Calculations on a periodic (100) heterostructure of rutile-structured TiO2 and GeO2 (fully relaxed P2/m cell, repeat of 3 + 1 cation layers) with r2SCAN+rVV10 (remark: not checked against measurements) yield an ECoN(Ge) of 6, a largest germanium shift from the ideal position of 0.00 Å and a largest oxygen shift from the ideal position of 0.07 Å. With r2SCAN+rVV10, we obtain for rutile TiO2 with 1 Ge for Ti in 8 formula units ((110) film at 0% biaxial strain, space group C2/m) (remark: not checked against measurements; for one orientation of the dopants) an ECoN(Ge) of 6, a largest germanium shift from the ideal position of 0.00 Å and a largest oxygen shift from the ideal position of 0.06 Å. With r2SCAN+rVV10, we obtain for antipolar orthorhombic (Pbca) Hf0.5Zr0.5O2 with Ge on 6.25% of the cation sites (clamped to the polar phase's (001) plane at -2% biaxial strain, in its own lowest orientation, one quasi-random Hf15Zr15Ge2O64 cell) an ECN of Ge of 5.7, an average length of bonds to Ge of 1.938 Å, an ECN of Hf of 6.8, an average length of bonds to Hf of 2.122 Å, an ECN of Zr of 6.8 and an average length of bonds to Zr of 2.134 Å. Calculations on Ge-substituted rutile TiO2 (1 Ge_Ti per 16-f.u. cell) (stress-free, space group Fmmm) with r2SCAN+rVV10 (remark: not checked against measurements) yield an ECoN(Ge) of 6, a largest germanium shift from the ideal position of 0.00 Å and a largest oxygen shift from the ideal position of 0.05 Å. With r2SCAN+rVV10, we obtain for tetragonal (P42/nmc) Hf0.5Zr0.5O2 doped with 3.12 at.% Ge (cation basis) (unstressed, disorder represented by a single Zr16Hf15GeO64 quasirandom cell) an ECN of Ge of 4.0, an average length of bonds to Ge of 1.792 Å, an ECN of Hf of 6.5, an average length of bonds to Hf of 2.134 Å, an ECN of Zr of 6.7 and an average length of bonds to Zr of 2.151 Å. Calculations on antipolar Pbca-ZrO2 with 6.25% of the host cations replaced by germanium (polar-phase (111) in-plane lattice, ε_∥ = -2%, this phase in its lowest-energy epitaxial orientation, single quasirandom Zr30Ge2O64 supercell) with r2SCAN+rVV10 yield an ECN of Ge of 5.8, an average length of bonds to Ge of 1.938 Å, an ECN of Zr of 6.8, an average length of bonds to Zr of 2.136 Å, an ECN of O of 3.3 and an average length of bonds to O of 2.118 Å. Calculations on Ge-doped t-Hf0.5Zr0.5O2 (P42/nmc) with 3.12% cation substitution and 1.56% of O sites vacant, the vacancies left uncompensated (unstressed, disorder represented by a single Zr16Hf15GeO63 quasirandom cell) with r2SCAN+rVV10 (remark: the tetragonal cell is distorted, and is tetragonal only on average; the atoms moved further after the cell was relaxed, which leaves some stress) yield an ECN of Ge of 3.0, an average length of bonds to Ge of 1.926 Å, an ECN of Hf of 6.5, an average length of bonds to Hf of 2.124 Å, an ECN of Zr of 6.6 and an average length of bonds to Zr of 2.147 Å. Calculations on antipolar orthorhombic (Pbca) Hf0.5Zr0.5O2 with La on 6.25% of the cation sites, Ge on 3.12% of the cation sites and compensating vacancies on 1.56% of the O sites (stress-free, one quasi-random Zr15Hf14La2GeO63 cell) with r2SCAN+rVV10 yield an ECN of Ge of 5.2, an average length of bonds to Ge of 1.906 Å, an ECN of O of 3.3 and an average length of bonds to O of 2.131 Å.